Simulation summary

- zinc blende SiGe: GFN1-xTB (tight binding) volume 23.1 Å³/atom
- K2TaNbO6 (space group Fm-3m): RPBE volume 13.3 Å³/atom
- Nb<sub>4</sub>AsP<sub>3</sub> (space group Cc, no. 9), Cc order with 50% unlike pairs: GGA-PBE (remark: doubtful: it includes the strain energy of another functional's geometry) energy relative to the C2 order -1.309 meV/atom
- HgMgSe<sub>2</sub> (space group P3m1, no. 156), P3m1 order with 38% unlike pairs: r²SCAN (remark: doubtful) computed band gap 0.49 eV
- CoCl<sub>2</sub> (space group C2/m, no. 12): DFT-LDA magnetic moment 0.00 μB/atom
- ReSSe (space group P-6m2, no. 187), on the lattice of WSSe: PBE+D3(BJ) density of states within about 0.4 eV of the Fermi level 0.808 states/eV per atom, spin polarisation near the Fermi level 2.64 %, largest spin moment on one atom 0.285 μB
- CsRbLi<sub>4</sub>Cl<sub>6</sub> (space group C2/m, no. 12), +1% biaxial strain in the (001) plane: GGA-PBE lattice constant a 6.971 Å, lattice constant b 12.71 Å, lattice constant c 6.888 Å, density 2.549 g/cm³, mean distance to the nearest neighbour 2.593 Å, shortest distance from Rb to its first shell of neighbours 3.444 Å
- CsPbFBr<sub>2</sub> (space group P4/mmm, no. 123), -1.5% uniaxial strain along [110]: DFT-LDA electron effective mass 0.20 m_e